Calculated properties

We ran transition-state theory on rev-vdW-DF2//r2SCAN+rVV10 (no better than guessing on published processes) on the initial uptake of bis(ethylcyclopentadienyl)ruthenium after the inhibitor butanoic acid (100 Pa; a layer with a one-molecule gap in each cell wherever it stays, which leaves SiOCH with none) on bare Ru(0001) versus methylated amorphous SiO2 (a model of SiOCH), with 2.8 Si-CH3 and 1.4 OH per nm² (precursor at 10 Pa) (remark: this method missed its lab check on sticking probabilities; first steps on ideal surfaces, not a film's selectivity; one patch of a glass that a learned potential made; the limits are for a further step that takes 1 s or no time; the slab may have a lower form; this approach missed its lab check on selectivity; uptake on Ru(0001) is rough; uptake on SiOCH may be too high) and found that its log10 uptake-rate ratio, Ru(0001) over SiOCH, at 150 °C (lower bound) is -7.8 and its maximum log10 ratio of uptake rates, Ru(0001) over SiOCH, at 150 °C (upper bound) is -4.8.